Computed values

MgGa2SiO6 (space group R3) was studied in DFT (PBEsol), where its absorption edge at α = 10 μm⁻¹ equals 4.885 eV, its reflectance R at λ = 589 nm equals 11.01 %, its 589 nm refractive index equals 1.993, its imaginary part of the refractive index at 589 nm equals 0.000, its 193 nm refractive index equals 2.246 and its imaginary part of the refractive index at 193 nm equals 0.451.

Within LC-ωPBE, Cu2HgSiSSe3 (space group Cm) (remark: doubtful: the result may have an error that comes from the set-up or the analysis) is found to have an absorption edge at α = 10 μm⁻¹ of 5.744 eV.

Within DFT (PBEsol), In2PbZrO6 (indium lead zirconium oxide) (space group R3) (with the lattice vectors of Sc2PbZrO6) is found to have an absorption edge at α = 10 μm⁻¹ of 3.028 eV, a reflectance R at λ = 589 nm of 18.95 %, a 589 nm refractive index of 2.542, an imaginary part of the refractive index at 589 nm of 0.000, a 193 nm refractive index of 2.033 and an imaginary part of the refractive index at 193 nm of 1.602.

IrAsTe (space group Pca21) (-2.25% uniaxial strain along [010]) was studied in hybrid DFT (HSE06), where its absorption edge at α = 10 μm⁻¹ equals 2.482 eV, its reflectance R at λ = 589 nm equals 39.27 %, its 589 nm refractive index equals 4.355, its imaginary part of the refractive index at 589 nm equals 0.077, its 193 nm refractive index equals 2.130 and its imaginary part of the refractive index at 193 nm equals 2.601.

In the lab, BaF2 (CaF2 structure, Fm-3m) at ambient pressure shows a refractive index of 1.474 (at 589 nm). Within TPSSh, barium difluoride (space group P63/mmc) (at a pressure of 4 GPa) is found to have an absorption edge at α = 10 μm⁻¹ of 8.416 eV, a reflectance R at λ = 589 nm of 5.757 %, a 589 nm refractive index of 1.631, an imaginary part of the refractive index at 589 nm of 0.000, a 193 nm refractive index of 1.771 and an imaginary part of the refractive index at 193 nm of 0.000.

Within HSE12, silver tetracyanoborate (space group P-43m) ((001)-plane biaxial strain: -0.8%) is found to have an absorption edge at α = 10 μm⁻¹ of 6.576 eV, a reflectance R at λ = 589 nm of 4.864 %, a 589 nm refractive index of 1.566, an imaginary part of the refractive index at 589 nm of 0.000, a 193 nm refractive index of 2.077 and an imaginary part of the refractive index at 193 nm of 0.005.

Within GW (G0W0 from HSE06), Y2ScGaO6 (yttrium scandium gallium oxide) (space group R-3) (with the lattice vectors of Y2ScAlO6) is found to have an absorption edge at α = 10 μm⁻¹ of 7.536 eV, a reflectance R at λ = 589 nm of 10.53 %, a 589 nm refractive index of 1.961, an imaginary part of the refractive index at 589 nm of 0.000, a 193 nm refractive index of 2.329 and an imaginary part of the refractive index at 193 nm of 0.000.

La2MoO6 (lanthanum molybdenum oxide) (space group I-42m) was studied in hybrid DFT (HSE06), where its absorption edge at α = 10 μm⁻¹ equals 5.504 eV, its reflectance R at λ = 589 nm equals 11.51 %, its 589 nm refractive index equals 2.027, its imaginary part of the refractive index at 589 nm equals 0.000, its 193 nm refractive index equals 1.978 and its imaginary part of the refractive index at 193 nm equals 0.755.